[HSE06 on r²SCAN geometries] underdense amorphous InGaZnO4 of density 5.53 g/cm³, O atom (bonded to 1 In and 2 Ga; 3.63 Å from the defect) at interstitial H (charge -1; as a hydroxyl; nearest metals In at 2.6 Å, Ga at 2.6 Å, Ga at 3.1 Å, In at 3.3 Å and Ga at 3.4 Å) (remark: such values missed their lab check; a learned potential made the glass; metals trap two of the electrons, and in HSE06 such forms are almost never as stable as charge +1): quadrupole coupling C_Q of ¹⁷O = 5.25 MHz
[HSE06 on r²SCAN geometries] In-Ga-Zn oxide (amorphous, 5:1:3 metal atomic ratio), O atom (bonded to 3 In and 1 Zn; 3.62 Å from the defect) at interstitial H (charge -1; as H on metal; nearest metals In at 1.8 Å, In at 2.1 Å, Zn at 2.3 Å, In at 3.2 Å and In at 3.3 Å) (remark: such values missed their lab check; a learned potential made the glass; usually not the lowest form at this charge; includes a lasting rearrangement of the glass; the sign means little, as η is near 1): quadrupole coupling C_Q of ¹⁷O = -2.26 MHz
[r²SCAN] In-Ga-Zn oxide (amorphous, 3:1:1 metal atomic ratio), O atom (bonded to 3 In and 1 Ga; to 2 In and 2 Zn without the defect; 3.56 Å from the defect) at interstitial H (charge -1; as a hydroxyl; nearest metals In at 2.5 Å, In at 2.6 Å, In at 2.7 Å, Zn at 2.8 Å and In at 2.8 Å) (remark: such values missed their lab check; a learned potential made the glass; metals trap two of the electrons, and in HSE06 such forms are almost never as stable as charge +1; includes a lasting rearrangement of the glass): quadrupole coupling C_Q of ¹⁷O = -2.10 MHz, field-gradient asymmetry η = 0.13
[r²SCAN] amorphous GaZnO_x (Ga/Zn = 1/5), O atom (bonded to 1 Ga and 3 Zn; 3.58 Å from the defect) at an O vacancy (charge 0; the missing O was bonded to 1 Ga and 2 Zn; nearest metals Ga at 1.6 Å, Zn at 1.6 Å, Zn at 1.7 Å, Zn at 3.2 Å and Ga at 3.3 Å) (remark: such values missed their lab check; a learned potential made the glass): quadrupole coupling C_Q of ¹⁷O = 4.00 MHz, field-gradient asymmetry η = 0.55
[LAK on r²SCAN geometries] In-Ga-Zn oxide (amorphous, 2:1:2 metal atomic ratio), O atom (bonded to 2 In and 2 Zn; 2.51 Å from the defect) at interstitial H (charge -1; as H on metal; nearest metals Zn at 1.6 Å, In at 2.0 Å, Zn at 2.8 Å, Zn at 3.5 Å and Zn at 3.6 Å) (remark: such values missed their lab check; a learned potential made the glass; usually not the lowest form at this charge; the sign means little, as η is near 1): quadrupole coupling C_Q of ¹⁷O = 1.82 MHz
[LAK on r²SCAN geometries] amorphous In-Ga-Zn oxide (In:Ga:Zn = 1:1:4), O atom (bonded to 1 In and 3 Zn; 3.44 Å from the defect) at interstitial H (charge +1; as a hydroxyl; nearest metals Zn at 2.5 Å, Zn at 2.5 Å, Zn at 2.6 Å, Zn at 2.7 Å and Ga at 3.2 Å) (remark: such values missed their lab check; a learned potential made the glass; the sign means little, as η is near 1): quadrupole coupling C_Q of ¹⁷O = -2.57 MHz
[HSE06 on r²SCAN geometries] In-Ga-Zn oxide (amorphous, 5:1:6 metal atomic ratio), O atom (bonded to 2 In and 2 Zn; 3.42 Å from the defect) at an O vacancy holding one H (charge -1; as H on metal; the missing O was bonded to 1 In, 1 Ga and 2 Zn; nearest metals Zn at 1.9 Å, Ga at 1.9 Å, In at 2.2 Å, Zn at 2.3 Å and Zn at 3.4 Å) (remark: such values missed their lab check; a learned potential made the glass; it may ionize in a larger cell; metals trap two of the electrons, and in HSE06 such forms are almost never as stable as charge +1): quadrupole coupling C_Q of ¹⁷O = -2.75 MHz
[r²SCAN with semicore states] amorphous In-Zn oxide (In:Zn = 1:5), O atom (bonded to 4 Zn at 1.94 to 2.15 Å), defect-free, quenched sample 1 (remark: such values missed their lab check; a learned potential made the glass): quadrupole coupling C_Q of ¹⁷O = 1.54 MHz